Simulation summary

Compound & Symmetry & System & Method & Remark & Energy difference ΔE with respect to the P63mc ordered configuration [meV per atom] \\
\hline
Ga2TeS & P3m1 & P3m1 order with 33% unlike pairs & DFT (LDA) & doubtful: it includes the strain energy of another functional's geometry & 0.184 \\
monoclinic ordered GaSb$_{0.25}$As$_{0.75}$ & Pm & - & PET-OMat-S+D3(BJ) (machine-learned potential) & - & 5.464 \\
trigonal AsHfSbTi & P3m1 & ordered, space group P3m1, 25% unlike pairs & DFT-HSE06 & doubtful: it includes the strain energy of another functional's geometry & -62.88 \\
Ga2TeSe & P-3m1 & P-3m1 order with 17% unlike pairs & r2SCAN0 & doubtful: it includes the strain energy of another functional's geometry & -0.083 \\